DFT results

Formula, Method, Remark, Rate per path of hopping in the second easiest direction (25 °C) [s⁻¹], Rate per path of hopping in the second easiest direction (100 °C) [s⁻¹], Rate per path of hopping in the second easiest direction (250 °C) [s⁻¹], Rate per path of hopping in the second easiest direction (400 °C) [s⁻¹]
one Al adatom on the Cu(110) surface biaxially compressed by 3%, transition-state theory on r2SCAN+rVV10, "not checked against measurements; the adatom is metastable, as it's lower once it enters or rearranges the surface", 8.7e-09, 0.00014, 8.6, 3900